Simulation summary

r²SCAN with hybrid band edges run on Ti0.8Ca0.2O1.8–silicon interface (remark: a learned potential made the glass; this method failed its lab check) finished: conduction band discontinuity (Ti0.8Ca0.2O1.8 relative to Si) = 0.418 eV, valence band discontinuity (barrier for holes) = 3.389 eV